Crystal	Case	Functional	Remark	Result
monoclinic gallium sesquioxide	Mg_Ga–V_Ga complex, at Ga sites with 4 O neighbors (average 1.84 Å) and 6 O neighbors (average 2.00 Å), spin moment 2 μB in the -2 charge state and 1 μB in the -3 charge state, with the -2 charge state in a metastable structure	HISS	the pair isn't bound at some charges; an unsure charge correction; its two charges lie on unlike sites; such barriers missed their lab check, and real ones can be far lower	electron capture barrier from Marcus theory (initial charge state -2) 0.37 eV
amorphous Ga-Zn oxide (Ga:Zn = 2:1)	Ga atom (neighbours O at 1.83, 1.83, 1.85 and 1.89 Å; nearest metal Ga at 2.85 Å; 3.35 Å from the defect) at interstitial H (charge +1; as a hydroxyl; nearest metals Zn at 2.4 Å, Ga at 2.5 Å, Ga at 2.8 Å, Ga at 2.8 Å and Ga at 2.9 Å)	LAK on r2SCAN geometries	such values missed their lab check; a learned potential made the glass; includes a lasting rearrangement of the glass	NQCC C_Q for Ga-71 16.4 MHz; quadrupole asymmetry parameter η 0.82
single Pb atom on bicrystalline freestanding monolayer h-BN, 21.8° tilt boundary, 5-7 ring structure with N-N bonds	at its adsorption site for approach from above, sheet supercell of 96 atoms	r2SCAN+rVV10	the cell has a second, opposite boundary	HOMO level, with the atom-side vacuum level as zero -5.02 eV; lowest unoccupied eigenvalue aligned to the electrostatic vacuum potential on the atom's side -2.86 eV
wz-ZnS with a cation-site Mg concentration of 41.7%	zero external stress, random alloy modelled by one Zn₂₈Mg₂₀S₄₈ SQS	r2SCAN+rVV10	not checked against measurements	cell length a 3.882 Å; lattice constant c 6.326 Å
Q³ α-cristobalite SiO₂(101) surface (4.9 SiOH nm⁻²)	band of the skeletal bend at O bonded to C and Ru (mixed with the skeletal bend at Ru bonded to four O; one mode per cell) at the reacting site after the step O-Ru(C5H5)* + HCOOH → O-Ru(O2CH)* + CpH (earlier: RuCp2 binds at O-H and loses Cp as CpH), cell area 1.6 nm²	rev-vdW-DF2	such values missed their lab check in r2SCAN+rVV10; the product may have lower forms	harmonic frequency ω 773 cm^-1
Cl_O in amorphous In-Zn oxide (In:Zn = 1:3)	charge +1, as a chloride ion, with Cl bonded to Zn at 2.35 Å, Zn at 2.44 Å, Zn at 2.54 Å, In at 2.81 Å	r²SCAN	a learned potential made the glass	highest harmonic wavenumber of the defect with the host atoms frozen 254 cm^-1; net atomic charge of that Cl from Bader analysis -0.66 e
aqueous reaction of the OH⁻ ion with B(OH)₂-OSi(OH)₃ (a model cluster for borosilicate glass) that breaks the B–O bond	extra explicit waters: 2, etchant: 1 M, mechanism: associative	PBE0-D3(BJ)/SMD//B3LYP-D4	this method missed its lab check	maximum Gibbs energy rise from the reactants or any minimum to a later transition state at 25 °C 55.5 kJ/mol; decadic logarithm of the Eyring–Polanyi rate per bond in s⁻¹ at 25 °C with etchant at 1 mol dm⁻³ 3.1
clean TiN(100) slab	C atom (in C4H12NSi; bonded to 3 H and C; one of 2 alike) of the adsorbed product of the step SiH2(NEt2)2 → SiH2(NEt2)* + NEt2*, coverage = 0.86/nm2	r2SCAN ΔSCF on r2SCAN+rVV10 geometries	not checked against measurements; the program warned about the relaxation's electronic state; the product may have lower forms	initial-state part of the C 1s shift (relative to C bonded to 3 H and C in gaseous SiH2(NEt2)2, after adding the adsorbate-free surface's work function) 0.58 eV